First-principles data

(Ca, Zr) co-doped layered hexagonal GaN with 8.33% Ca and 8.33% Zr on the cation sites, layers held flat, wz (0001) in-plane lattice, ε∥ = -2%, 1 SQS, Ga40Ca4Zr4N48
functional: r²SCAN+rVV10
average Bader charge of Ga: 1.65 e
average Bader charge of Ca: 1.42 e
average Bader charge of Zr: 2.33 e
average Bader charge of N: -1.69 e

Ga-doped polar orthorhombic Hf0.5Zr0.5O2 (Pca2₁) with Ga on 12.5% of cation sites and charge-compensating vacancies on 3.12% of O sites, +2% biaxial strain relative to the polar phase's (111) plane, lowest-energy orientation for this phase, one Hf14Zr14Ga4O62 SQS cell
functional: r²SCAN+rVV10
remark: the best-oriented polar phase is strongly distorted
average Bader charge of Ga: 2.00 e
average Bader charge of Hf: 2.72 e
average Bader charge of Zr: 2.68 e
average Bader charge of O: -1.35 e

sphalerite-type GaN with Be and Si occupying 16.7% and 16.7% of the cation sublattice, respectively, 0 GPa, Ga32Be8Si8N48 quasirandom supercell, single configuration
functional: r²SCAN+rVV10
average Bader charge of Ga: 1.65 e
average Bader charge of Si: 3.15 e
average Bader charge of Be: 1.73 e
average Bader charge of N: -1.91 e

Ca/Zr co-substituted wurtzite GaN with cation-site fractions of 16.7% Ca and 16.7% Zr, (0001) epitaxial film, 0% biaxial strain, alloy modeled by one Ga32Ca8Zr8N48 SQS
functional: r²SCAN+rVV10
average Bader charge of Ga: 1.63 e
average Bader charge of Ca: 1.45 e
average Bader charge of Zr: 2.27 e
average Bader charge of N: -1.71 e

Hf0.5Zr0.5O2 in the tetragonal P42/nmc phase with 9.38% gallium and 9.38% phosphorus substitution on the cation sublattice, 0 GPa, Hf13Zr13Ga3P3O64 quasirandom supercell, single configuration
functional: r²SCAN+rVV10
remark: the tetragonal cell is distorted, and is tetragonal only on average
average Bader charge of Ga: 2.02 e
average Bader charge of Hf: 2.73 e
average Bader charge of Zr: 2.69 e
average Bader charge of P: 3.88 e
average Bader charge of O: -1.38 e

sphalerite-type GaN with Sr and Zr occupying 12.5% and 12.5% of the cation sublattice, respectively, 0 GPa, Ga36Sr6Zr6N48 quasirandom supercell, single configuration
functional: r²SCAN+rVV10
average Bader charge of Ga: 1.61 e
average Bader charge of Zr: 2.25 e
average Bader charge of Sr: 1.44 e
average Bader charge of N: -1.67 e

wurtzite GaN with Zn on 12.5% of the cation sites and Ge on 12.5% of the cation sites, stress-free, one quasi-random Ga36Zn6Ge6N48 cell
functional: r²SCAN+rVV10
average Bader charge of Ga: 1.67 e
average Bader charge of Ge: 2.07 e
average Bader charge of Zn: 1.12 e
average Bader charge of N: -1.65 e

rocksalt-structured GaN with 8.33% of its cation sites taken by Li and 16.7% by Ti, 0 GPa, Ga36Ti8Li4N48 quasirandom supercell, single configuration
functional: r²SCAN+rVV10
average Bader charge of Ga: 1.75 e
average Bader charge of Li: 0.89 e
average Bader charge of Ti: 2.09 e
average Bader charge of N: -1.73 e